First-principles data

| compound | space group | case | method | result |
|---|---|---|---|---|
| Ca3Ir2Ga | R-3c | - | TM | density of states within about 0.4 eV of the Fermi level 0.507 states/eV per atom |
| Pd4BiAs3 | Imm2 | - | TM | density of states within about 0.2 eV of the Fermi level 0.439 states/eV per atom |
| Ba2LaRhO6 | Fm-3m | Cl substituting for O, 1 in 18 | MACE-MPA-0 (machine-learned potential) | substitution energy 0.79 eV |
| Fe4Co3 | I4/mmm | V_Co^0 center (site 1 of 2), 35 atoms/cell | r2SCAN | density of states within about 0.4 eV of the Fermi level 0.401 states/eV per atom; spin polarisation near the Fermi level -35.45 %; net spin moment of the cell 83.42 μB; largest spin moment on one atom 3.123 μB |
| ScNiZn3 | Pm-3m | - | LDA | density of states within about 0.4 eV of the Fermi level 0.566 states/eV per atom |
| GaB2P2Sb | P3m1 | - | GLLB-SC | calculated band gap 0.57 eV |
| MgHg2ZnS4 (11-20) surface | R3m | d_slab = 4.0 Å | HISS | ionization energy 6.88 eV |
| EuLaI4 | C2/c | Ti substituting for Eu, 1 in 4 | r2SCAN | substitution energy 3.49 eV |
| FrLi2P | Pmmn | - | r2SCAN | volume 25.8 Å³ per atom |
| Cu3AsSe4 | I-42m | Li substituting for Cu (site 2 of 2), 1 in 12 | optPBE-vdW | density of states within about 0.4 eV of the Fermi level 0.478 states/eV per atom |
| TiRhPtAu (100) surface | I-4m2 | d_slab = 5.9 Å | r2SCAN | calculated band gap 0.00 eV |
| VAl12 | Im-3 | (001) surface, 7.5 Å film | HSE06 | magnetic moment 0.13 μB per atom |